Simulation summary

1. alpha-quartz SiO2, Si-site C: DD-RSH-CAM lowest thermodynamically stable charge state -2 e
2. amorphous indium-gallium oxide (1:1 In:Ga), O atom (neighbours In at 2.17 Å (which has 5 O), In at 2.20 Å (5 O), In at 2.31 Å (7 O), In at 2.33 Å (6 O); 3.06 Å from the defect) at an O vacancy (charge +1; the missing O was bonded to 3 In and 1 Ga; nearest metals In at 2.1 Å, In at 2.2 Å, In at 2.5 Å, Ga at 3.2 Å and Ga at 3.2 Å): LAK on r2SCAN geometries (remark: a learned potential made the glass; this form is never the stable one in HSE06) atomic s spin population ρ_s in the PAW sphere 0.005 electrons, p-orbital spin population in the atom's PAW sphere 0.035 electrons
3. ZB GaAs, vacancy–Sn complex (V_Ga–Sn_Ga), charge -2, atom: Sn with 4 As at 2.59 to 2.63 Å, part of the defect: PBEsol ΔSCF on r2SCAN geometries (remark: such values missed their lab check, which had only other elements; one k-point can split like atoms by about 0.3 eV) Sn 3d XPS chemical shift vs. Sn on the Ga site (q = +1) -0.79 eV
4. amorphous mixed oxide of indium, gallium and zinc in the atomic proportions 2:1:1, O atom (bonded to 2 In and 1 Ga; 1.78 Å from the defect) at interstitial H (charge +1; as a hydroxyl; nearest metals In at 2.4 Å, In at 2.5 Å, Ga at 2.6 Å, In at 2.8 Å and In at 3.0 Å): r2SCAN (remark: such values missed their lab check; a learned potential made the glass; the sign means little, as η is near 1) ¹⁷O QCC (C_Q) -3.45 MHz, quadrupole asymmetry parameter η 0.98
5. ligand substitution [Mn(H2O)6]²⁺ + C3H3N2⁻ ⇄ [Mn(C3H4N2)(OH)(H2O)4]⁺ + H2O in aqueous medium, ligand, in any protonation state: imidazole: ωB97M-V/C-PCM//B3LYP-D4 with no outer waters (remark: the same calculation in ωB97M-V/SMD missed its lab check) log10 of the complex formation constant at 25 °C 12.7
6. amorphous indium-zinc oxide (1:1 In:Zn), O atom (bonded to 1 In and 2 Zn at 1.93 to 2.04 Å), defect-free, melt-quenched sample 4: LAK on r2SCAN geometries (remark: such values missed their lab check; a learned potential made the glass) ¹⁷O QCC (C_Q) 3.52 MHz
7. Be (space group P63/mmc, no. 194), 1/3[-12-10](10-11) slip: RPBE on r2SCAN geometries (remark: not checked against measurements) γ_usf, relaxed parallel as well as perpendicular to the slip plane 1492 mJ/m²
8. dissociative electron attachment to gas-phase C2H4 yielding H⁻ and C2H3, parent molecule: ethylene: r2SCAN-D4//ωB97X-D3(BJ) (remark: not checked against measurements) 0 K thermochemical limit for the reaction 3.79 eV
9. α-Ti (space group P63/mmc): r2SCAN (remark: not checked against measurements; the lattice has imaginary phonons at 295 K in one or more functionals) spin-summed Fermi surface area 25.7 Å⁻², mean Fermi velocity v_F 3.74 ×10⁵ m/s, Fermi-level DOS per atom 0.793 states/(eV atom)
10. body-centered cubic Mo: r2SCAN lattice constant a 3.151 Å [lab value: a = 3.14 Å (bcc, 293 K)]
11. β-Si3N4 (space group P63/m, no. 176), N vacancy, charge -2, spin 1/2, on the N site with 3 Si at a mean 1.74 Å, about Cs symmetry, nucleus: Si with 4 N at 1.70 to 1.75 Å, 3.23 Å from the atom with the most spin: DD-PBE0 on HSE06 geometries net unpaired spin inside the atomic Voronoi polyhedron 0.018 electrons
12. cyclo[C(C(CH2)(CH3))CH(O)CHC(CH2)CHCH]* + O* → cyclo[C(C(CH2)2)CH(O)CHC(CH2)CHCH]* + OH* on Ru(0001): rev-vdW-DF2 (remark: this method missed its lab check) E_TS − E_IS, with the reactants adsorbed separately as the initial state 1.13 eV